DFT results

Formula; Space group; System; Functional; Result
Cr2VTe4; C2/m; (001) surface, 6.1 Å film; PBE; "density of states within about 0.2 eV of the Fermi level 0.893 states/eV per atom; spin polarisation near the Fermi level 46.26 %; largest spin moment on one atom 2.081 μB"
2H-NbSe2; P63/mmc; sheet, 3 layers; rev-vdW-DF2; density of states within about 0.2 eV of the Fermi level 0.915 states/eV per atom